Computed values

When CsNaSeF6 in P312 is calculated with PBEsol+D3(BJ) (remark: doubtful), the conduction-band effective mass is 1.74 m₀.

When Mg2Na2SbP in P4/nmm (periodic 2/2 multilayer) is calculated with DFT (r2SCAN), the conduction-band effective mass is 0.46 m₀.

When Be2HgCd3Te6 in P3m1 is calculated with DFT (r2SCAN), the conduction-band effective mass is 0.11 m₀.

We ran r²SCAN+D3(BJ) on Mg2Sc3AlO8 in R-3m and found that its conduction-band effective mass is 1.06 m₀.

When Mg4SSe2Te in R3m is calculated with TASK, the conduction-band effective mass is 0.28 m₀.

When PtHfSi in F-43m is calculated with GLLB-SC, the conduction-band effective mass is 0.89 m₀.

When BiTiLaO6 in P312 is calculated with DFT (r2SCAN), the conduction-band effective mass is 0.64 m₀.

We ran DFT (PBEsol) on Al2Ga2ScN5 in R3m and found that its conduction-band effective mass is 0.24 m₀.

We ran DFT (PBEsol) on CsSnCl3 (cesium tin chloride) in I4/mcm and found that its conduction-band effective mass is 0.17 m₀.

We ran AK13 on CaNaP in P4/nmm and found that its conduction-band effective mass is 1.25 m₀.

When BaAl2S4 in Cccm is calculated with r²SCAN+D4, the conduction-band effective mass is 0.68 m₀.

We ran HSE06+D3(BJ) on H2ScBr5 in P1 and found that its conduction-band effective mass is 1.52 m₀.